Calculated properties

* Cs2H2SSe [P1]: PBEsol mean atomic volume 31.0 Å³/atom
* Sr-Ru-Pd-Ga compound Sr2RuPd3Ga4 [P-4m2]: r²SCAN mean atomic volume 19.7 Å³/atom